1. Au6SnSb in Fm-3m: DFT-r2SCAN calculated density 15.32 g/cm3, average nearest-neighbor distance ⟨dNN⟩ 3.009 Å, unit cell dimension a 8.511 Å, ⟨dNN⟩ (Au site, 12-fold coordination) 3.009 Å